SnGe3 (I-42d) by r2SCAN+rVV10+SOC -> energy of formation 0.0 eV/atom
RbRhSe$_{2}$ (R-3m) by GGA-PBEsol -> calculated band gap 0.7 eV
AlSbAs$_{2}$ (Cm) by HSE06 hybrid DFT -> density of states within about 0.2 eV of the Fermi level 0.174 states/eV per atom
Ba$_{3}$MgO$_{4}$ (R-3c) by HSE06 hybrid DFT -> calculated band gap 3.4 eV
CaBiAsO6 (P312) by GGA-PBEsol -> volume 13 Å³/atom
VW$_{2}$ (C2/m) by TPSS -> calculated band gap 0.0 eV
RhPtCu$_{2}$Te$_{8}$ (C2/m) by DFT-LDA -> density of states within about 0.4 eV of the Fermi level 0.432 states/eV per atom
ZrAl$_{2}$ (P6/mmm) by TM -> volume 18 Å³/atom
In$_{5}$GaP$_{5}$Bi (Pmm2) by r2SCAN meta-GGA -> energy of formation -0.3 eV/atom
AlGa$_{2}$PSb$_{2}$ (I-4m2) by DFT-LDA -> transverse speed of sound in a polycrystal 2.781 km/s, elastic Debye temperature 314.2 K
In2GaPSb2 (Cm) by r2SCAN0+SOC -> calculated band gap 1.4 eV
ordered ScGa$_{0.5}$Al$_{1.5}$ (Pmm2) by HSE06 hybrid DFT -> density of states within about 0.2 eV of the Fermi level 0.307 states/eV per atom
Cs2AgBiCl6 double perovskite (Fm-3m), -0.8% biaxial strain in the (001) plane by r2SCAN+D3(BJ)-ATM -> static permittivity 10
MnGaSi (I4/mmm), (001) biaxial strain, ε = -1% by HSE06 hybrid DFT -> calculated band gap 0.0 eV
TaAgPtPd (I-4m2) by SevenNet-0 (machine-learned potential) (remark: without LO-TO splitting) -> top optical phonon 187 cm-1
ordered Mg$_{0.8}$Zn$_{0.2}$S (R3m) by optB88-vdW -> mean electron mass 0.24 m_e